Computed values

Within v2-sregTM, Ta<sub>2</sub>NiS<sub>4</sub> (#164) is found to have a density of states N(E) averaged over approximately E<sub>F</sub> ± 0.2 eV of 0.415 states/eV per atom, a DOS spin polarization near E<sub>F</sub> of -9.17 % and a largest on-site spin moment of 0.872 Bohr magnetons.
Within r²SCAN+SOC, the (11-20) facet of WMo<sub>2</sub>AlN<sub>4</sub> (#156) (7.4 Å film) (remark: doubtful: a missing or small moment may come from starting with too little spin, or none) is found to have a density of states N(E) averaged over approximately E<sub>F</sub> ± 0.2 eV of 0.299 states/eV per atom.
NiAu4Cu5 (P4/mmm) was studied in hybrid DFT (HSE06), where its density of states N(E) averaged over approximately E<sub>F</sub> ± 0.2 eV equals 0.251 states/eV per atom.
EuCdPb (#186) was studied in DFT-PBEsol (remark: doubtful), where its density of states N(E) averaged over approximately E<sub>F</sub> ± 0.2 eV equals 1.356 states/eV per atom.
Within DFT-PBEsol, the (0001) surface of TaSn2 (P6222) (7.4 Å film) is found to have a density of states N(E) averaged over approximately E<sub>F</sub> ± 0.2 eV of 1.140 states/eV per atom.
The (10-10) facet of MoNi<sub>5</sub> (#189) (3.8 Å film) was studied in r²SCAN+rVV10, where its density of states N(E) averaged over approximately E<sub>F</sub> ± 0.2 eV equals 1.563 states/eV per atom.
Sc<sub>5</sub>CuZn<sub>4</sub> (#123) was studied in DFT (LDA), where its density of states N(E) averaged over approximately E<sub>F</sub> ± 0.2 eV equals 0.957 states/eV per atom.
LaFeCoB<sub>2</sub> (#119) was studied in DFT (r2SCAN), where its density of states N(E) averaged over approximately E<sub>F</sub> ± 0.2 eV equals 0.379 states/eV per atom.
The (010) facet of TiPtSi<sub>2</sub> (#31) (5.6 Å film) was studied in hybrid DFT (HSE06), where its density of states N(E) averaged over approximately E<sub>F</sub> ± 0.2 eV equals 0.509 states/eV per atom.
Within BEEF-vdW, the (101) surface of Ba5CaMg4 (P4/mmm) (4.2 Å film) is found to have a density of states N(E) averaged over approximately E<sub>F</sub> ± 0.2 eV of 1.979 states/eV per atom.
A (001) film of MgZr (about 10 Å thick ({100} on the underlying cubic axes)) was studied in DFT (LDA), where its density of states N(E) averaged over approximately E<sub>F</sub> ± 0.2 eV equals 1.424 states/eV per atom.
A (110) film of ScPtSn (about 9 Å thick, with Ni for the outermost Pt) was studied in DFT-PBEsol, where its density of states N(E) averaged over approximately E<sub>F</sub> ± 0.2 eV equals 0.599 states/eV per atom.